DFT results

- Ag2NiGaF8 (Cmmm), (010) surface, 11.1 Å film: PBEsol (remark: doubtful) surface energy 0.1 J/m2
- CoNi (P-3m1): PBEsol+DMFT largest lasting moment of a d shell in the paramagnet 0.794 μB, largest instantaneous moment of a d shell 1.624 μB
- Sc4InTl3O8 (Pm): SevenNet-l3i5+D3(BJ) (machine-learned potential) transverse speed of sound in a polycrystal 1.668 km/s, elastic Debye temperature 213.1 K
- PdRuV6 (Pm-3), neutral Pd monovacancy, 32 atoms per supercell, pure elements as reference: LDA (remark: doubtful: it includes the strain energy of another functional's geometry) formation energy 4.4 eV
- (110) ZnMg2N2 surface (I4/mmm), film thickness 13.3 Å: HSE03 (remark: doubtful: it includes the strain energy of another functional's geometry) surface energy 0.6 J/m2
- CuAu I, Si dopant on a Cu site, 1 out of 16: r²SCAN lattice constant a 2.900 Å, lattice constant c 3.469 Å, mean distance from the doped site to its 12 nearest neighbours 2.763 Å, change in volume per atom 0.415 %
- Zn4Pt4Sr3 (I-43m), Ba dopant on a Sr site, dopant: Ba, 16.7%: r²SCAN lattice constant a 7.832 Å, mean distance from the doped site to its 8 nearest neighbours 3.285 Å, change in volume per atom 1.326 %
- Mo2WCr3C6 (P3m1), Mn dopant on a Cr site (site 2 of 3), dopant: Mn, 8.33%: PBEsol density of states within about 0.4 eV of the Fermi level 0.283 states/eV per atom
- (001) WNb surface (P4/nmm), film thickness 12.9 Å: LDA work function 4.1 eV
- 15R-SiC (R3m), Zn dopant on a Si site (site 3 of 5), 1 out of 35: MS1 (remark: doubtful: it includes the strain energy of another functional's geometry) substitution energy 4.7 eV
- NpO2 (Fm-3m), (110) surface, 3.8 Å film: PBEsol+U (remark: doubtful: it includes the strain energy of another functional's geometry) surface energy 1.2 J/m2
- C15 Mo2Zr (Fd-3m), neutral antisite Zr on the Mo sublattice, 24-site supercell: LDA reflectance at 589 nm 66.36 %, refractive index at 589 nm 3.976, extinction coefficient at 589 nm 4.746, refractive index at 193 nm 0.990, extinction coefficient at 193 nm 2.806